Computed values

Y2ZnO2 in I4/mmm, tetragonal was studied in r²SCAN, where its bulk modulus equals 77 GPa.
The (110) surface of chalcopyrite zinc silicon diarsenide in I-42d, tetragonal was studied in r²SCAN, where its valence band maximum below the vacuum level equals 5.37 eV.
γ-Ca2SiO4 in Pnma was studied in HSE, where its computed band gap equals 5.94 eV.
Within r²SCAN, ScVO2(SeO3)2 in P21/c, monoclinic (temperature: 900, carriers: electrons, doping: 19) is found to have a polar optical phonon (POP) fraction of intrinsic electron scattering at 900 K of 44 %, a polar optical phonon scattering rate of electrons in the pure crystal at 900 K of 240.0 per ps, an electron deformation potential of 0.8 eV, an electronic contribution to the dielectric constant as entered in AMSET of 3.6, a low-frequency dielectric constant used as input to AMSET of 8.8 and an effective polar-optical-phonon (POP) energy of 61 meV.